Simulation summary

| formula | case | functional | remark | NQCC C_Q for Ga-71 [MHz] |
|---|---|---|---|---|
| am-InGaZnO$_{4}$ | Ga atom (bonded to 4 O; 2.51 Å from the defect) at interstitial H (charge +1; as a hydroxyl; nearest metals Zn at 2.4 Å, Ga at 2.5 Å, In at 2.8 Å, In at 2.9 Å and Zn at 2.9 Å) | LAK on r2SCAN geometries | such values missed their lab check; a learned potential made the glass; includes a lasting rearrangement of the glass; the sign means little, as η is near 1 | -5.8 |